First-principles data

compound; symmetry; functional; min. optical phonon freq. at Γ (imag. as negative) [1/cm]
NaAlSe2; P-3m1; HSE06 hybrid DFT; 124.5